Calculations on iridium diphosphide (IrP2) [P21/c] with r²SCAN+rVV10 yield a crystallographic density D_x of 9.28 g cm⁻³, an energy relative to the most stable decomposition products of -146 meV atom⁻¹ and a cohesive energy of 5.71 eV per atom. In experiments on it, the density is 9.32 g/cm³ (300 K). Calculations on SrLaMgRuO6 [Pc] with r2SCAN yield a bulk modulus K of 149 GPa. With r2SCAN, we obtain for ScNiIn [Pmma] an elastic shear modulus of 39 GPa and an E-modulus of 104 GPa. With r2SCAN, we obtain for interstitial H in Nb4AlC2 [Cmcm] a single-atom hydrogen binding energy in the host of 0.22 eV, a ΔV on adding one H atom of 1.7 Å^3 and a ΔM_tot of the cell on adding one H atom of 0.00 Bohr magnetons. With HSE06, we obtain for AgGeSiP3 [Cc] a net spin moment of 0.00 μ_B/atom. Calculations on the ordered Hg0.25Zn0.75Se (100) surface [P-43m] with r2SCAN yield a γ_surf of 0.50 J/m2. With r2SCAN, we obtain for Ba6CuAg [P-31c] a crystallographic density D_x of 3.83 g cm⁻³, a cohesive energy of 2.40 eV per atom and a total density of states (TDOS) at E_F of 0.97 per eV per atom. With r²SCAN, against HSE06's band edges, we obtain for As on O's site in SrO3 [Aea2] an acceptor CTL w.r.t. VBM of 1.14 eV and a deepest defect transition level, from the nearer of the VBM and CBM of 1.14 eV. With r²SCAN+U, we obtain for Mg2VO4 [I41/amd] a computed smallest direct gap of 0.72 eV. Calculations on the Zr2NiAl3 (12-32) surface [R-3m] with r²SCAN+rVV10 yield a vacuum work function of 3.97 eV. With r2SCAN, we obtain for cubic distrontium silicide an elastic shear modulus of 20 GPa and an E-modulus of 49 GPa. With r2SCAN, we obtain for Dy2Co2In [Cmmm] a V/N of 20.8 Å³/atom. Calculations on the Ag4Zn3Al2 (001) surface [P-1] with r²SCAN+rVV10 yield a γ_surf of 1.07 J/m2. Calculations on LaBi3O4Br4 [Amm2] with r²SCAN+rVV10 yield an elastic shear modulus of 28 GPa and an E-modulus of 69 GPa. With r2SCAN, we obtain for Fe3CoB4 [Amm2] a computed bandgap energy of 0.00 eV. With r2SCAN, we obtain for the (105) surface of Zr2CoCuSn2 [I-42d] (no spin) a γ_surf of 2.01 J/m2.